First-principles data

formula  symmetry  case  theory  largest persistent d-electron local moment in the paramagnet [μB]  largest instantaneous d-electron local moment [μB]
Nb2Fe3Co  R-3m  Ga substituting for Co, 1 in 4  PBEsol+DMFT  0.952  2.038